Calculated properties

1. hydroxylated bixbyite Y2O3(111), with 3.1 bridging OH per nm², after replacing 3.1 OH per nm² by Br, 1.94 nm² surface cell: HSE06//r2SCAN+rVV10 VBM of the upper half of the slab vs. vacuum -7.70 eV, conduction band minimum of the slab's upper half relative to vacuum -2.14 eV
2. one adsorbed iron atom at a step with a triangular microfacet (B type) on the (111) surface of gold: transition-state theory on RPBE with r2SCAN+rVV10's prefactor (remark: the same calculation in r2SCAN+rVV10 missed its lab check on barriers; only a scale, as the barrier is under 3 kT) on-terrace surface-diffusion hopping rate per path at 25 °C 4.6e+11 s⁻¹, on-terrace surface-diffusion hopping rate per path at 100 °C 6.6e+11 s⁻¹, on-terrace surface-diffusion hopping rate per path at 250 °C 1e+12 s⁻¹, on-terrace surface-diffusion hopping rate per path at 400 °C 1.2e+12 s⁻¹
3. layered hexagonal AlN co-doped with 8.33 cat% Zn and 8.33 cat% Hf, held flat, wz (0001) in-plane lattice, ε∥ = +2%, 1 SQS, Al40Zn4Hf4N48: LDA (remark: not checked against measurements) unit-cell edge length a 3.206 Å, c lattice parameter 4.370 Å
4. amorphous In2O3, O atom (bonded to 4 In at 2.13 to 2.29 Å) (the lower in coupling of 2 such), defect-free, quenched sample 7: r2SCAN (remark: such values missed their lab check; a learned potential made the glass) ¹⁷O QCC (C_Q) -1.99 MHz, ηQ 0.73
5. fourth intermediate in the aqueous oxidation of the Si-Si bond of SiF3-SiF3 (a cluster model of silicon) by H2O2, 3 further explicit waters, etchant at 1 mol/L, multistep oxidation; at this point: adduct: B3LYP-D4/C-PCM Si(central)–Si(leaving) bond length 2.368 Å
6. aqueous oxidation of the Ge-H bond of Ge(GeH3)3-H (a cluster model of germanium) by peracetic acid with HF, +3 explicit H2O, [preassociated etchant] = 1 M, one-step oxidation: PBE0-D3(BJ)/SMD//B3LYP-D4 (remark: this method missed its lab check; B3LYP-D4 and ωB97M-V disagree, so the saddle may be misplaced; ωB97M-V's barriers for Ge and SiGe are far above those from measured etch rates) Gibbs free energy barrier at 25 °C (largest rise from the reactants or any preceding minimum) 86.9 kJ/mol, log10 k (Eyring, per bond, k in s⁻¹, 25 °C, 1 M preassociated etchant) -2.4
7. sphalerite (SZn), substitutional Au impurity at the Zn site (Au_{Zn}), μ_tot(q = 0) = 1 μB, μ_tot(q = -1) = 0 μB: HSE06 (remark: such barriers missed their lab check, and real ones can be far lower) Eb (Marcus), hole capture, q = -1 0.40 eV
8. initially bare Ru(10-10), after adsorbing 8.7 H per nm², 0.92 nm² cell: r2SCAN+rVV10 (remark: its electronic state is in doubt; r2SCAN+rVV10's magnetism here may be an artefact) Q_Bader (mean, before modification) of surface Ru that ends up bonded to 2 added H -0.04 e, ⟨q_Bader⟩ after modification, surface Ru coordinated by 2 added H 0.16 e, mean d(Ru–Ru) of intact back bonds, pre-modification, surface Ru receiving 2 added H 2.627 Å, avg. Ru-Ru back bond length, modified surface, intact bonds, surface Ru with 2 added H 2.657 Å
9. α-cristobalite SiO2(101) with a single-silanol density of 4.9 nm⁻², band of the C-C stretch of CH bonded to two C and Ru (the lower in wavenumber of 2 such; one mode per cell) at the reacting site before the step O-Ru(C5H5)* + H2O + H2O → O-Ru(OH)* + CpH + H2O (earlier: RuCp2 binds at O-H and loses Cp as CpH), cell area 1.6 nm²: r2SCAN+rVV10 (remark: such values missed their lab check in r2SCAN+rVV10) wave number (harmonic) 1119 1/cm, ω_harm (D in place of H) 1061 1/cm
10. BaF2(111) slab, reaction Ba(Me2amd)* + F* + H(Me2amd)(g) → Ba(Me2amd)2* + HF(g) (Me2amd = N,N'-dimethylacetamidinate) at a top Ba atom (originally bonded to 7 F), 1.48 nm² surface cell: HSE06-D3(BJ)//r2SCAN+rVV10 (remark: not checked against measurements) energy of reaction for ligand uptake 1.03 eV
11. TaCl5 adsorbed on a free monolayer of WS2, coverage 0.72 per nm², intact: ωB97M-V//r2SCAN+rVV10 (remark: not checked against measurements) ΔE_ads (negative means binding) -0.55 eV
12. a-In–Ga–Zn–O with cation ratio In:Ga:Zn = 4:2:3, Zn atom (bonded to 3 O; to 4 O without the defect; 2.01 Å from the defect) at an O vacancy (charge 0; the missing O was bonded to 2 In and 1 Zn; nearest metals In at 1.8 Å, Zn at 2.0 Å, In at 2.1 Å, In at 3.5 Å and Ga at 3.5 Å): r2SCAN (remark: not checked against measurements; a learned potential made the glass; with the core hole its sign may differ) Zn 1s binding energy shift without final-state effects, relative to the Zn average in the defect-free film 0.54 eV, Zn 1s binding energy shift without final-state effects, relative to the same atom in the absence of the defect 0.94 eV
13. orthorhombic N2OSi2 [Cmc21, No. 36], substitutional Sb impurity at the Si site (Sb_{Si}), μ_tot(q = +1) = 0 μB, μ_tot(q = 0) = 1 μB: HSE06 (remark: such values missed their lab check) Franck–Condon relaxation energy in charge state +1 after a vertical transition from charge state 0 1.76 eV, mean number of phonons emitted (Huang–Rhys factor) on relaxing in charge state +1 from the charge 0 geometry 58, ħω_eff, charge state q = +1, along the +1/0 configuration coordinate 27 meV, Franck–Condon relaxation energy in charge state 0 after a vertical transition from charge state +1 1.70 eV, mean number of phonons emitted (Huang–Rhys factor) on relaxing in charge state 0 from the charge +1 geometry 47, ħω_eff, charge state q = 0, along the +1/0 configuration coordinate 32 meV
14. CdTe (F-43m) with Cu on 6.25% of the Cd sites (9.0×10²⁰ cm⁻³), periodic array of neutral dopants, at the undoped r2SCAN+rVV10 lattice, no spin-orbit coupling: r2SCAN (remark: not checked against measurements) theoretical bandgap of the undoped material 1.211 eV
15. zinc-blende GaAs [F-43m], Mg on Ga's site next to interstitial Li, charge 0, C2v symmetry, local vibrational mode: the highest of 6, shared by the defect's Mg and Li: r2SCAN wave number within the harmonic approximation 396 1/cm, harmonic mode frequency ω (64-site supercell, Brillouin zone sampled at one point) 396 1/cm, harmonic vibrational wavenumber after ⁷Li → ⁶Li substitution of the defect Li atom 421 1/cm, harmonic mode frequency ω (defect Mg as ²⁶Mg instead of ²⁴Mg) 393 1/cm
16. V_Mo at the Mo/Si-terminated C11b MoSi2(103) surface, unreconstructed: RPBE (remark: the same calculation in r2SCAN missed its lab check on pure metals' adatoms; uses lower magnetic states in which it wasn't relaxed; this ideal face wouldn't be stable in equilibrium) barrier height for migration along the [010] direction 2.35 eV, migration energy barrier Em along [010] with respect to the path's lowest metastable configuration 1.76 eV
17. HfO4Zr [Pc, No. 7], Ga–Ga complex (Ga_{Hf}–Ga_{Hf}), polar orthorhombic phase, Hf and Zr in alternate (001) planes, charge -1, spin 1/2, about C1 symmetry, nucleus: O with 2 Hf at 2.04 to 2.14 Å and 1 Zr at 2.15 Å, 4.92 Å from the atom with the most spin: r2SCAN on HSE06 geometries (remark: this charge is never the stable one) oxygen-17 quadrupole coupling constant (QCC) 1.13 MHz, integrated spin magnetization in the atom's Voronoi volume 0.025 electrons
18. rutile GeO2 [P42/mnm, No. 136], substitutional Zn impurity at the Ge site (Zn_{Ge}), charge 0, spin 1, about Cs symmetry, nucleus: O with 2 Ge at 1.87 to 1.91 Å and 1 Zn at 1.97 Å, 3.07 Å from the atom with the most spin: PBEsol on HSE06 geometries (remark: another electronic state than HSE06's) isotropic part of the ¹⁷O hyperfine tensor -11.6 MHz, ¹⁷O anisotropic hfi parameter (A∥ − a)/2 -10.8 MHz, oxygen-17 quadrupole coupling constant (QCC) 7.32 MHz, integrated spin magnetization in the atom's Voronoi volume 0.214 electrons
19. monoclinic HfO2 [P21/c], S on O's site next to Sr on Hf's site, charge -1, spin 1/2, on the O site with 3 Hf at a mean 2.08 Å, about C1 symmetry, nucleus: O with 3 Hf at 2.06 to 2.25 Å and 1 S at 2.33 Å, 2.33 Å from the atom with the most spin: HSE06 (remark: this charge is never the stable one) principal component of A(¹⁷O) with the smallest absolute value -10.8 MHz, oxygen-17 hyperfine interaction tensor eigenvalue with the middle absolute value -11.6 MHz, ¹⁷O principal hyperfine coupling constant (largest in magnitude) -154 MHz, core-polarization contribution to the ¹⁷O isotropic hyperfine coupling constant 40.8 MHz
20. gaseous Mo(C4H6)(CO)3, name: (butadiene)tricarbonylmolybdenum: G0W0@ωB97X-D3(BJ)//ωB97X-D3(BJ) (remark: not checked against measurements) negative of the energy of occupied level 7 relative to vacuum, counted from the highest, degenerate levels grouped 14.2 eV, negative of the energy of occupied level 8 relative to vacuum, counted from the highest, degenerate levels grouped 14.5 eV, negative of the energy of occupied level 9 relative to vacuum, counted from the highest, degenerate levels grouped 15.1 eV, negative of the energy of occupied level 10 relative to vacuum, counted from the highest, degenerate levels grouped 15.1 eV, negative of the energy of occupied level 11 relative to vacuum, counted from the highest, degenerate levels grouped 15.4 eV, negative of the energy of occupied level 12 relative to vacuum, counted from the highest, degenerate levels grouped 15.6 eV
21. Si(111) with a single hydrogen atom chemisorbed on each first-layer silicon atom, etch step (*Si)3SiCl + HF(g) → (*Si)2SiClF + *SiH (HF breaking the Si-Si back bond), 1.15 nm² surface cell: HSE06-D3(BJ)//r2SCAN+rVV10 (remark: its k-points omit Γ, so the gap may be too wide; other bonds change too) theoretical bandgap of the thin slab with surface states in the adsorbed-product configuration 1.92 eV
22. copper substituted for scandium at the coincidence-site-lattice (CSL) interface of Al3Sc(111) and Ru(0001), most favourable solute site, one atom per 0.87 nm² of interface, 3:13 surface-cell matching, twisted by 16.1°, Ru lattice strained 2.7% and 2.7%: r2SCAN (remark: an idealized interface, with no sites tried inside the Ru) distance from the Cu solute to the nearest Al atom 2.50 Å, distance from the Cu solute to the nearest Ru atom 2.64 Å, Cu solute charge from Bader analysis -1.31 e, Voronoi volume of the Cu solute 14.7 Å³
23. gaseous Mo(C6H6)(CO), name: (benzene)(carbonyl)molybdenum: binary-encounter-Bethe (BEB) theory on G0W0 levels//ωB97X-D3(BJ) (remark: not checked against measurements) total electron impact ionisation cross-section at 50 eV 24.9 Å², total electron impact ionisation cross-section at 70 eV 25.9 Å², total electron impact ionisation cross-section at 100 eV 24.9 Å², total electron impact ionisation cross-section at 200 eV 19.6 Å², total electron impact ionisation cross-section at 500 eV 11.4 Å², total electron impact ionisation cross-section at 1000 eV 6.92 Å²
24. GaN(0001), with NH2 on three in four of the top Ga atoms and NH3 on the rest, C atom (in C5HF6O2, which has no bond to the surface; bonded to O and 2 C; one of 2 alike) of reacted hexafluoroacetylacetone (enol) (split into C5HF6O2 (with no bond to the surface) and H (on N)), coverage 0.95 per nm²: HSE06 ΔSCF on r2SCAN+rVV10 geometries (remark: its lab check passed, but had no case like this; the slab has an unscreened polarization field; the slab's own field lowers the top's lines by roughly 0.2 eV against the substrate's; other products may be lower) EB(C 1s) (adsorbate-free surface E_vac = 0, calibrated to one experimental line) 291.28 eV